YInO3 (Pnma) (at 6 GPa) was studied in r2SCAN meta-GGA, where its lowest optical phonon at the zone centre (negative if imaginary) equals 29.25 cm⁻¹, its mean electronic relative permittivity equals 4.194 and its long-wavelength refractive index (mean over directions) equals 2.048.
GaAlS$_2$Se (Cm, monoclinic) (-0.5% biaxial strain parallel to (100)) was studied in rVV10, where its volume equals 23.1 Å³/atom.
BaClBr (R$\bar{3}$m, rhombohedral) was studied in DFT (PBEsol), where its lowest optical phonon at the zone centre (negative if imaginary) equals 46.18 cm⁻¹.
LaBr2I (R-3m) was studied in PET-OMAD-S+D3(BJ) (machine-learned potential) (remark: doubtful: the cell is unstable against strain in DFT), where its elastic constant C11 equals 46.62 GPa, its elastic constant C12 equals 47.61 GPa, its elastic constant C13 equals 10.86 GPa, its elastic constant C33 equals 47.21 GPa and its elastic constant C44 equals 13.87 GPa.